At the hybrid DFT (HSE06) level, the (221) surface plane of orthorhombic ordered Sr0.25Ca0.75Te (space group Cmmm) (outermost layer Ca2Te2, subsurface SrCaTe2, from the bulk band edges) shows an E_vac − E_CBM of 2.68 eV.
At the DFT (r2SCAN) level, the (100) surface plane of monoclinic Na2PdF4 (space group P21/c) (outermost layer Na, subsurface 2 F, from the bulk band edges) shows an E_vac − E_CBM of 3.22 eV.
According to r²SCAN+U, the (01-12) surface of Sr4CoO6 (space group R-3c) (ending in half a plane of Sr over O, from the bulk band edges) has an E_vac − E_CBM of 1.14 eV.
According to DFT (r2SCAN), the (01-12) surface plane of rhombohedral V2Fe3Ge2 (space group R3m) (outermost layer a half layer of Fe, subsurface 2 V, from the bulk band edges) has an E_vac − E_CBM of 3.77 eV.
At the DFT (r2SCAN) level, the (101) surface of MgTiN2 (space group I41/amd) (ending in MgN over TiN, from the bulk band edges) shows an E_vac − E_CBM of 3.49 eV.
According to r²SCAN+U, the (010) surface plane of orthorhombic ZnV3O8 (space group Iba2) (outermost layer a half layer of O, subsurface a half layer of O and O, from the bulk band edges) has an E_vac − E_CBM of 5.92 eV.
At the DFT (r2SCAN) level, the (110) surface plane of monoclinic Cu2In2SeS3 (space group C2) (outermost layer Cu, subsurface S, from the bulk band edges) shows an E_vac − E_CBM of 5.00 eV.
According to DFT (r2SCAN), the (02-21) surface of Sr3CaRhO6 (space group R-3c) (ending in O (out of SrCaO2) over O and Sr, from the bulk band edges) has an E_vac − E_CBM of 3.64 eV.
According to r²SCAN+rVV10, the (001) surface plane of monoclinic ordered GeTe0.75S0.25 (space group P2/c) (outermost layer Ge, subsurface Ge and Te3S, from the bulk band edges) has an E_vac − E_CBM of 3.93 eV.
According to r²SCAN+U, the (101) surface plane of tetragonal GaCrTeO6 (space group P42nm) (outermost layer O, subsurface Ga, from the bulk band edges) has an E_vac − E_CBM of 4.63 eV.
According to hybrid DFT (HSE06), the (010) surface of Cs2Al2Si3O10 (space group Fdd2) (ending in AlO over O, from the bulk band edges) has an E_vac − E_CBM of 1.45 eV.
According to r²SCAN+U, the (011) surface plane of monoclinic Sr2InWO6 (space group P21/c) (outermost layer a half layer of In, subsurface O, from the bulk band edges) has an E_vac − E_CBM of 2.07 eV.
At the hybrid DFT (HSE06) level, the (2-1-14) surface plane of trigonal MgInAlF6 (space group P312) (outermost layer MgInAlF6, subsurface MgInAlF6, from the bulk band edges) shows an E_vac − E_CBM of 2.19 eV.
According to r²SCAN+rVV10, the (10-1) surface plane of monoclinic CuZn(OH)3Cl (space group P21/m) (outermost layer Zn, subsurface Cl, from the bulk band edges) has an E_vac − E_CBM of 4.66 eV.
According to DFT (r2SCAN), the (10-11) surface of Rb2Pb(SeO4)2 (space group R-3m) (ending in half a plane of Pb over Rb, from the bulk band edges) has an E_vac − E_CBM of 1.65 eV.
According to r²SCAN+rVV10, the (001) surface plane of monoclinic Cu(O2)F3 (space group P2/m) (outermost layer O, subsurface O, from the bulk band edges) has an E_vac − E_CBM of 6.83 eV.
According to hybrid DFT (HSE06), the (11-20) surface of RbMg(CO3)F (space group P-62m) (ending in MgF over Mg2OF2, from the bulk band edges) has an E_vac − E_CBM of 0.16 eV.
At the DFT (r2SCAN) level, the (001) surface plane of tetragonal HfTi2Pd4Sb4 (space group I-42m) (outermost layer a half layer of Pd, subsurface Sb, from the bulk band edges) shows an E_vac − E_CBM of 3.71 eV.
At the DFT (r2SCAN) level, the (110) surface plane of monoclinic Bi3InMo2O12 (space group C2/c) (outermost layer O, subsurface O, Mo, a half layer of O, O, O, Bi and Bi, from the bulk band edges) shows an E_vac − E_CBM of 5.16 eV.
According to hybrid DFT (HSE06), the (100) surface plane of olivine-type Mg2SiS4 (space group Pnma) (outermost layer Mg, subsurface 2 S, from the bulk band edges) has an E_vac − E_CBM of 3.55 eV.
According to hybrid DFT (HSE06), the (001) surface plane of double perovskite Sr2InNbO6 (space group P21/c) (outermost layer O, subsurface 2 Sr, from the bulk band edges) has an E_vac − E_CBM of -0.07 eV.
At the DFT (r2SCAN) level, the (111) surface plane of monoclinic Fe5O8 (space group C2/m) (outermost layer O, subsurface Fe2O2, O and Fe, from the bulk band edges) shows an E_vac − E_CBM of 5.54 eV.
According to DFT (r2SCAN), the (010) surface of LiZnPO4·H2O (space group Pna21) (ending in LiO2H over Zn, from the bulk band edges) has an E_vac − E_CBM of 2.55 eV.
According to DFT (r2SCAN), the (001) surface of BiAsO4 (space group I41/a) (ending in 2 O over BiAs, from the bulk band edges) has an E_vac − E_CBM of 4.23 eV.
According to hybrid DFT (HSE06), the (110) surface of stannite Cu2MnSnSe4 (space group I-42m) (ending in MnSnSe2 over Cu2Se2, from the bulk band edges) has an E_vac − E_CBM of 4.63 eV.
At the DFT (r2SCAN) level, the (10-10) surface plane of C40 chromium disilicide (outermost layer a half layer of Si, subsurface Cr, from the bulk band edges) shows an E_vac − E_CBM of 3.90 eV.
According to DFT (r2SCAN), the (010) surface plane of orthorhombic LiBa3Ru2O9 (space group Cmcm) (outermost layer Ba, subsurface a half layer of Li2O2 and 4 O, from the bulk band edges) has an E_vac − E_CBM of 3.71 eV.
According to hybrid DFT (HSE06), the (100) surface plane of cubic ordered CdTe0.75Se0.25 (space group P-43m) (outermost layer a half layer of Cd, subsurface TeSe, from the bulk band edges) has an E_vac − E_CBM of 4.17 eV.
According to hybrid DFT (HSE06), the (101) surface plane of scheelite-type rubidium perrhenate (outermost layer O, subsurface O, Re and O, from the bulk band edges) has an E_vac − E_CBM of 4.01 eV.
At the DFT (r2SCAN) level, the (100) surface plane of monoclinic Ca5Si2O8(CO3) (space group P21/c) (outermost layer a half layer of Ca, subsurface O, O, O, Ca, SiO, SiO, Ca, O, O, O, 2 Ca and O, from the bulk band edges) shows an E_vac − E_CBM of -0.82 eV.
According to DFT (r2SCAN), the (110) surface plane of monoclinic silver lanthanum tungstate (space group C2/m) (outermost layer O, subsurface O and LaAgO2, from the bulk band edges) has an E_vac − E_CBM of 3.19 eV.
At the DFT (r2SCAN) level, the (101) surface of SrCu2O3 (space group Cmmm) (ending in SrCu2O3 over SrCu2O3, from the bulk band edges) shows an E_vac − E_CBM of 3.35 eV.